Relaxed structures from a DFT study of the aqueous cleavage of the In-O bond of In(OH)2(H2O)-OZn(OH)(H2O)2 (a cluster model of an oxide of In, Ga, Zn or Sn, such as IGZO or ITO) by water; 3 further explicit waters, hydrolysis

They can include metastable forms and fragments. Learned potentials proposed many of the starting structures.

The products' complex (17 H, 1 In, 11 O and 1 Zn atoms, singlet), relaxed in B3LYP-D4 in a continuum of water:
30
pbc="F F F"
O -1.415 -3.126 -4.032
Zn -0.918 -1.959 -2.612
O 2.342 1.121 1.433
O 0.89 -2.255 -1.749
O -2.279 -2.004 -1.118
In 0.122 0.548 0.833
O 0.928 -1.41 0.61
O -0.481 2.437 1.609
O 0.136 0.045 3.163
O 0.529 1.172 -1.178
O 1.718 3.481 2.556
O -0.771 0.025 -2.974
O -1.846 -0.28 0.63
H -0.767 -3.086 -4.749
H 2.886 1.251 0.64
H 2.298 2.011 1.88
H 0.932 -1.915 -0.751
H 1.162 -3.185 -1.739
H 1.837 -1.431 0.943
H -0.841 2.973 0.887
H -2.105 -1.277 -0.368
H -0.621 0.441 3.626
H -2.35 -2.86 -0.67
H -0.246 0.543 -2.215
H 1.683 3.462 3.524
H 0.807 3.171 2.243
H -1.635 0.457 -3.058
H 0.059 -0.91 3.321
H 0.458 2.135 -1.255
H -2.509 0.424 0.571

The reactants' complex (17 H, 1 In, 11 O and 1 Zn atoms, singlet), relaxed in B3LYP-D4 in a continuum of water:
30
pbc="F F F"
O -0.515 2.538 2.143
Zn -0.615 0.585 2.771
O -2.48 0.215 1.976
O -0.571 0.252 4.642
O 0.596 -0.205 1.421
In 0.24 0.174 -0.686
O 0.21 2.268 -0.256
O 2.571 0.248 -0.811
O 0.714 -2.091 -1.001
O 2.68 0.85 -3.418
O 0.18 0.388 -2.797
O -1.847 -0.351 -0.423
O -1.699 -2.986 -0.256
H 1.429 -2.409 -0.426
H -2.315 -0.021 0.986
H -2.93 -0.548 2.371
H 1.695 0.648 -3.312
H 0.34 0.124 4.941
H -0.361 2.737 -0.882
H 2.941 0.946 -0.247
H 0.143 3.071 2.615
H -0.102 -2.599 -0.735
H 0.761 -1.146 1.577
H 3.035 0.141 -3.974
H -0.173 -0.422 -3.196
H 2.806 0.495 -1.748
H -0.216 2.506 1.142
H -2.401 0.029 -1.122
H -2.21 -3.429 -0.95
H -1.909 -2.009 -0.347
